First-principles data

With r2SCAN, we obtain for monoclinic TiPt3Ga (space group C2/c, #15) a volume of 15 Å³/atom.

With r2SCAN, we obtain for orthorhombic MgHgS2 (space group Pmc21, #26) a bulk modulus of 58 GPa.

Calculations on NaPuMoO4(SeO4) (space group I-4) with r2SCAN yield a formation energy of -2.1 eV/atom.

With r2SCAN, we obtain for Mn3FeIr4 (space group Pmmm) a resistivity times mean free path along worst axis of 13.6 ×10⁻¹⁶ Ω m² and a spin polarisation of current of -19 %.

Calculations on orthorhombic TaO2Br (space group Cmcm, #63) with r2SCAN+rVV10 shifted to the HSE06 gap yield a refractive index at 589 nm (along a) of 2.40, a refractive index at 589 nm (along b) of 2.25 and a refractive index at 589 nm (along c) of 2.32.

Calculations on monoclinic Ag2AuNpO6 (space group C2/m, #12) with r2SCAN yield an electron density of states mass of 3.3 m_e, an effective density of conduction states at 300 K of 1.5e+20 per cm³, a distance to the next conduction band of 0.05 eV, a hole mass of 2.3 m_e, a hole density of states mass of 2.6 m_e and an effective density of valence states at 300 K of 1e+20 per cm³.

With r2SCAN, we obtain for tetragonal Pa3N4Se (space group P4/mmm, #123) an electrons per atom (filled shells, Pa 6d) of 1.8, a band centre from the Fermi level (filled shells, Pa 6d) of -4.61 eV, an electrons per atom (filled shells, Pa 5f) of 1.6, a band centre from the Fermi level (filled shells, Pa 5f) of -2.95 eV, an electrons per atom (filled shells, N 2p) of 3.7 and a band centre from the Fermi level (filled shells, N 2p) of -3.96 eV.

With r2SCAN+rVV10 shifted to the HSE06 gap, we obtain for orthorhombic FrYCdS3 (space group Cmcm, #63) a refractive index at long wavelengths of 2.19, an electronic permittivity of 4.79, a refractive index at 589 nm of 2.28, a birefringence at long wavelengths of 0.099, a birefringence at 589 nm of 0.121 and a Abbe number of 17.